the gas-phase reaction SMe2 → SMe + Me was studied in a collision-limit estimate on CCSD(T)//PBE0-D3(BJ) (remark: not checked against measurements), where its log10 of the upper limit to the high-pressure-limit rate constant (s⁻¹) at 200 °C equals -14.9, its log10 of the upper limit to the high-pressure-limit rate constant (s⁻¹) at 300 °C equals -9.1 and its log10 of the upper limit to the high-pressure-limit rate constant (s⁻¹) at 400 °C equals -5.0. the gas-phase reaction TiF2(OH)2 → TiF(OH)2 + F was studied in a collision-limit estimate on PBE0-D3(BJ) (remark: not checked against measurements), where its log10 of the upper limit to the high-pressure-limit rate constant (s⁻¹) at 200 °C equals -43.4, its log10 of the upper limit to the high-pressure-limit rate constant (s⁻¹) at 300 °C equals -32.9 and its log10 of the upper limit to the high-pressure-limit rate constant (s⁻¹) at 400 °C equals -25.5.